| Crystal | Space group | Theory | Result | observed |
|---|---|---|---|---|
| chalcopyrite ZnSnAs2 | I-42d | Boltzmann equation in r2SCAN+rVV10 | coherence fraction κC/(κP + κC) at 300 K from r2SCAN BTE calculations 1.17 %; ratio of largest to smallest principal lattice thermal conductivity at 300 K from the phonon Boltzmann equation at the r²SCAN level 1.05; lowest principal lattice thermal conductivity at 300 K from the phonon Boltzmann equation with r2SCAN force constants 17.67 W/(m·K); average phonon broadening relative to mode frequency at 300 K from the BTE with the r2SCAN functional 1.13 %; directionally averaged lattice thermal conductivity κL at 300 K from the r2SCAN phonon BTE 17.99 W/(m·K); direction-averaged lattice thermal conductivity κL for 20 nm grains at 300 K from dispersion-corrected r2SCAN 3.14 W/(m·K) | thermal conductivity = 7.4 W/(m K) (298 K) |
| Ge2Se3 | R-3m | Boltzmann equation in r2SCAN+rVV10 | coherence fraction κC/(κP + κC) at 300 K from r2SCAN BTE calculations 4.28 %; mode-averaged phonon linewidth normalized by frequency at 300 K in r2SCAN with van der Waals corrections 2.5 % | - |
| 2H-carborundum | P63mc | Boltzmann equation in r2SCAN | coherence fraction κC/(κP + κC) at 300 K from r2SCAN BTE calculations 0.01 %; ratio of largest to smallest principal lattice thermal conductivity at 300 K from the phonon Boltzmann equation at the r²SCAN level 1.17; lowest principal lattice thermal conductivity at 300 K from the phonon Boltzmann equation with r2SCAN force constants 428.99 W/(m·K); average phonon broadening relative to mode frequency at 300 K from the BTE with the r2SCAN functional 0.13 %; mean phonon thermal conductivity at 300 K calculated with the r2SCAN functional 477.55 W/(m·K) | SiC (4H, P63mc): thermal conductivity = 500 W/(m K) |
| Y2AuSe | Cmcm | Boltzmann equation in r2SCAN | coherence fraction κC/(κP + κC) at 300 K from r2SCAN BTE calculations 3.00 %; average phonon broadening relative to mode frequency at 300 K from the BTE with the r2SCAN functional 1.00 % | - |